{"compound": "triclinic TaW", "space_group": "P-1", "system": "neutral V_{W} center (site 3 of 4), 32-atom cell, W-rich", "method": "PET-MAD-S 1.6 (machine-learned potential)", "defect formation energy [eV]": 3.20}
{"compound": "tetragonal Pd15AuIn4", "space_group": "P4/mmm", "system": "neutral V_{In} center (site 1 of 2), 40-atom cell, from the pure elements", "method": "r²SCAN+rVV10", "defect formation energy [eV]": 3.64}
{"compound": "monoclinic Cs2NaVO4", "space_group": "P21/m", "system": "neutral Cs_{Na} center, 32-atom cell, from the pure elements", "method": "r²SCAN+D3(BJ)-ATM", "remark": "doubtful: it includes the strain energy of another functional's geometry", "defect formation energy [eV]": 0.86}
{"compound": "Sc5Fe2Cu", "space_group": "Fmmm", "system": "neutral Sc-on-Cu antisite, 32-atom cell, from the pure elements", "method": "PBEsol", "remark": "doubtful: the cells may be in different spin or electronic states, so their differences needn't come from the stated change", "defect formation energy [eV]": 1.80}
{"compound": "orthorhombic NbWIr2", "space_group": "Pmmm", "system": "neutral Ir_{W} center, 32-atom cell, from the pure elements", "method": "r2SCAN", "defect formation energy [eV]": -0.23}
{"compound": "cubic ZrRh2Cu", "space_group": "Fm-3m", "system": "neutral Zr_{Cu} center, 32-atom cell, from the pure elements", "method": "PBEsol", "defect formation energy [eV]": -1.97}
{"compound": "tetragonal Ba2Mg4GaSn3", "space_group": "P-4m2", "system": "neutral V_{Mg} center (site 3 of 3), 30-atom cell, from the pure elements", "method": "SOGGA11", "remark": "doubtful: it includes the strain energy of another functional's geometry", "defect formation energy [eV]": 1.03}
{"compound": "ScIn2Al2N5", "space_group": "Cm", "system": "neutral Al vacancy (site 2 of 2), 30-atom cell, from the pure elements", "method": "MACE-MPA-0 (machine-learned potential)", "defect formation energy [eV]": 4.76}
{"compound": "Sc5BiTe4", "space_group": "Immm", "system": "neutral N interstitial, 30-atom cell, from the pure elements", "method": "LDA", "remark": "doubtful: it includes the strain energy of another functional's geometry", "defect formation energy [eV]": -2.91}
{"compound": "monoclinic Zn2SnSi2O8", "space_group": "C2/m", "system": "neutral H_{i} center, 26-atom cell, from the pure elements", "method": "PBEsol", "defect formation energy [eV]": 0.58}
{"compound": "tetragonal HfRh2Ag", "space_group": "P4/mmm", "system": "neutral Hf_{Ag} center, 32-atom cell, from the pure elements", "method": "MACE-MPA-0 (machine-learned potential)", "defect formation energy [eV]": -1.80}
{"compound": "orthorhombic K2PdF3Cl", "space_group": "Amm2", "system": "neutral V_{Pd} center, 28-atom cell, from the pure elements", "method": "r²SCAN+rVV10", "remark": "doubtful: it includes the strain energy of another functional's geometry", "defect formation energy [eV]": 3.58}
{"compound": "Ge3Si3N8", "space_group": "Cc", "system": "neutral Si vacancy (site 1 of 3), 28-atom cell, from the pure elements", "method": "r2SCAN", "defect formation energy [eV]": 11.87}
{"compound": "monoclinic potassium tetrafluoromanganate(III)", "space_group": "P21/c", "system": "neutral K_{i} center, 24-atom cell, from the pure elements", "method": "r²SCAN+rVV10", "remark": "doubtful: it includes the strain energy of another functional's geometry", "defect formation energy [eV]": -0.81}
{"compound": "orthorhombic NaSrRu2O6", "space_group": "Pmc21", "system": "neutral V_{Na} center, 40-atom cell, from the pure elements", "method": "PET-OMat-S (machine-learned potential)", "defect formation energy [eV]": 2.75}
{"compound": "triclinic Pt5Cu6", "space_group": "P1", "system": "neutral B_{i} center, 33-atom cell, Pt-rich", "method": "PBEsol", "defect formation energy [eV]": 0.20}
{"compound": "rhombohedral Ba2Sr2Ca3", "space_group": "R-3m", "system": "neutral Ca_{Ba} center, 28-atom cell, from the pure elements", "method": "PET-MAD-S 1.6 (machine-learned potential)", "defect formation energy [eV]": 0.04}
{"compound": "BaSeS", "space_group": "Cmcm", "system": "neutral Ba vacancy, 30-atom cell, from the pure elements", "method": "HSE06+D3(BJ)", "remark": "doubtful: it includes the strain energy of another functional's geometry", "defect formation energy [eV]": 7.04}
{"compound": "Cd4HgS2Se3", "space_group": "Cm", "system": "neutral Se vacancy (next to 4 Cd), 30-atom cell, from the pure elements", "method": "PBEsol", "defect formation energy [eV]": 2.63}
{"compound": "trigonal TiWN2", "space_group": "P3m1", "system": "neutral V_{W} center (site 1 of 2), 32-atom cell, from the pure elements", "method": "r2SCAN", "defect formation energy [eV]": 0.70}
{"compound": "rhombohedral In3Se2", "space_group": "R-3m", "system": "neutral Ar_{i} center, 35-atom cell, In-rich", "method": "PET-MAD-S 1.6 (machine-learned potential)", "defect formation energy [eV]": 2.06}
{"compound": "hexagonal TaNbCN", "space_group": "P63mc", "system": "neutral V_{N} center, 32-atom cell, from the pure elements", "method": "TM", "remark": "doubtful: it includes the strain energy of another functional's geometry", "defect formation energy [eV]": 2.60}
{"compound": "monoclinic Mg2Au4Sn", "space_group": "C2/m", "system": "neutral V_{Au} center (next to 8 Au and 6 Mg), 42-atom cell, from the pure elements", "method": "AM05", "remark": "doubtful: it includes the strain energy of another functional's geometry", "defect formation energy [eV]": 0.82}
{"compound": "RuCoNi2Si8", "space_group": "I4/mmm", "system": "neutral Ru-on-Si antisite (site 1 of 2), 24-atom cell, from the pure elements", "method": "r2SCAN", "defect formation energy [eV]": 0.88}
{"compound": "tetragonal LiAgCl2", "space_group": "P-4m2", "system": "neutral V_{Cl} center, 32-atom cell, from the pure elements", "method": "r²SCAN+D4", "remark": "doubtful: it includes the strain energy of another functional's geometry", "defect formation energy [eV]": 3.68}
{"compound": "Ti2CrCN2", "space_group": "I4mm", "system": "neutral N interstitial, 30-atom cell, from the pure elements", "method": "MACE-MPA-0 (machine-learned potential)", "remark": "not the ground state", "defect formation energy [eV]": 1.97}
{"compound": "monoclinic Ta3W5C3N5", "space_group": "Pm", "system": "neutral V_{N} center (site 4 of 5), 32-atom cell, from the pure elements", "method": "r²SCAN+SOC", "remark": "doubtful: it includes the strain energy of another functional's geometry", "defect formation energy [eV]": 0.93}
{"compound": "monoclinic NbPtGe", "space_group": "P21/m", "system": "neutral V_{Nb} center (next to 5 Ge and 5 Pt), 36-atom cell, from the pure elements", "method": "r2SCAN", "defect formation energy [eV]": 0.79}
{"compound": "rhombohedral Co2Sb3", "space_group": "R-3c", "system": "neutral N_{i} center, 30-atom cell, Co-rich", "method": "r2SCAN", "defect formation energy [eV]": 1.58}
{"compound": "monoclinic ScSeS", "space_group": "C2/m", "system": "neutral V_{Sc} center, 36-atom cell, from the pure elements", "method": "HSE06", "remark": "doubtful: it includes the strain energy of another functional's geometry", "defect formation energy [eV]": 7.31}
{"compound": "monoclinic Ga3AlB4N8", "space_group": "Cm", "system": "neutral Ga_{B} center (site 2 of 3), 32-atom cell, from the pure elements", "method": "HSE06", "remark": "doubtful: it includes the strain energy of another functional's geometry", "defect formation energy [eV]": 1.72}
{"compound": "rhombohedral Pb8SSe3Te4", "space_group": "R-3m", "system": "neutral H_{i} center, 32-atom cell, from the pure elements", "method": "HSE06", "remark": "doubtful: it includes the strain energy of another functional's geometry", "defect formation energy [eV]": 1.25}